WMo<sub>3</sub>Te<sub>2</sub>S<sub>6</sub> [P-6m2, No. 187] / HSE06 hybrid DFT / calculated band gap 0.00 eV
CaAu<sub>3</sub>Ga<sub>4</sub> [P4/mmm, No. 123] / r2SCAN meta-GGA / calculated band gap 0.00 eV